ωB97X-D3(BJ) run on metathesis reaction RuOF4 + SiH(CH3)3 → RuH(O)F3 + SiF(CH3)3 in the gas phase (remark: a species has a lower, rearranged form) finished: interatomic distance R(Ru-H) of the newly created bond in the first product = 1.56 Å, Ru–H Mayer bond order in the first product (new bond) = 0.89, Hirshfeld charge q(Ru) in the first product = 0.88 e
ωB97X-D3(BJ) run on gas-phase formation of RuH2(CO)3 and HCl from RuHCl(CO)3 and H2 by protonolysis finished: interatomic distance R(Ru-H) of the newly created bond in the first product = 1.54 Å, Ru–H Mayer bond order in the first product (new bond) = 0.90, Hirshfeld charge q(Ru) in the first product = 0.21 e, new H–Cl bond length in the second product = 1.28 Å, H-Cl Mayer BO (bond formed, product 2) = 0.99